Calculated properties

substitutional Mg on the Rh site 0.5 Å below the Si-terminated (011) surface of MnP-type RhSi, b < a < c setting, Mg relaxes off-site by rev-vdW-DF2 (remark: this method missed its lab check on pure metals) -> energy to replace one rhodium atom with magnesium using the elemental solids as reservoirs 1.03 eV, energy of segregation from the corresponding site 3.3 Å deep to this site (negative if favorable) -0.63 eV
bare α-Al2O3(0001), reaction InMe3 → InMe2* + Me* (dissociative adsorption), in-plane supercell area of 1.37 nm² by rev-vdW-DF2//r²SCAN+rVV10 (remark: not checked against measurements; other bonds change too) -> E(product) − E(separated reactants) -2.40 eV
bare TiSi2 (C54) (001), reaction Ru(tmm)(CO)3 → Ru(tmm)(CO)2* + CO* (Ru(tmm)(CO)3 = tricarbonyl(trimethylenemethane)ruthenium) at a full inhibitor layer of 3-hexyne (bound by hexyne → C6H9* + H*; 2.6 per nm²), less one molecule per cell,, A = 1.57 nm² per cell by r²SCAN+rVV10 (remark: the slab has a lower form) -> reacting Ru···C separation at the transition state 3.20 Å, reacting Ru···Si separation at the transition state 3.90 Å, reacting C···Si separation at the transition state 1.88 Å
amorphous In-Ga-Zn oxide (In:Ga:Zn = 10:1:1), In atom (bonded to 5 O at 2.07 to 2.29 Å), defect-free, quenched sample 4 by HSE06 on r²SCAN geometries (remark: such values missed their lab check, which had only other elements; a learned potential made the glass) -> nuclear quadrupole interaction constant C_Q(¹¹⁵In) -290 MHz
gaseous pyridazine⁻, doublet, anion of: pyridazine by ωB97X-D3(BJ) (remark: more diffuse functions might bind the anion more; the ion is at best metastable) -> lowest CH Hirshfeld group charge -0.17 e, most positive CH group charge (Hirshfeld) -0.05 e, per-atom N Hirshfeld charge -0.28 e, lowest net spin N_α − N_β on one CH group (Hirshfeld partitioning) 0, maximum Hirshfeld spin population on a single CH group 0.23, Hirshfeld ρ_s per N atom 0.27
amorphous SiO2 terminated with free OH groups at 1.4 per nm², etch step (*O)3Si(OH) + HF(g) → (*O)2SiF(OH) + *OH (HF breaking the Si-O back bond), initial d(Si-O) = 1.62, 1.63, 1.65, 1.66 Å at the reacting Si, 1.66 Å bond broken, cell area 1.45 nm² by rev-vdW-DF2//r²SCAN+rVV10 (remark: r2SCAN+rVV10 missed its lab check on barriers; one patch of a glass that a learned potential made; one site of one small amorphous model; the surface is metastable, as it has a lower form) -> barrier height ΔE‡ above the adsorbed pre-reaction complex 0.70 eV, transition state energy E_TS referenced to the free reactants 0.33 eV, backward activation energy E_a,b 2.00 eV
the reaction CH2* → CH* + H* on Mo(321) by optB88-vdW//rev-vdW-DF2 (remark: not checked against measurements) -> reaction energy with each species adsorbed separately -0.67 eV
gas-phase reaction InEt2(hmds) + H2O → InEt(hmds)(OH) + C2H6, hmds: bis(trimethylsilyl)amido by PBE0-D3(BJ) -> imaginary frequency of the transition state (absolute value) 1338 cm^-1, internuclear distance of the partially broken O-H bond in the activated complex 1.213 Å, internuclear distance of the partially broken In-C bond in the activated complex 2.430 Å, C-H distance of the forming bond at the TS 1.444 Å, In-O distance of the forming bond at the TS 2.222 Å